Computed values

When gaseous P(OH)3 (name: trihydroxyphosphine) is calculated with ωB97X-D3(BJ), the minimum P–O distance between central atom and ligand is 1.614 angstrom, the longest P–O distance from the central atom to a ligand is 1.647 angstrom, the smallest O–P–O bond angle is 96 ° and the largest ∠O–P–O is 103 °.

We ran ωB97X-D3(BJ) on gaseous PO2F⁺ (doublet, cation of: fluorodioxophosphorus) and found that its minimum P–O distance between central atom and ligand is 1.427 angstrom, its longest P–O distance from the central atom to a ligand is 1.546 angstrom, its distance between P and F is 1.489 angstrom, its smallest angle subtended at phosphorus by its fluorine and oxygen neighbours is 108 °, its widest F–P–O angle is 128 ° and its O–P–O valence angle is 124 °.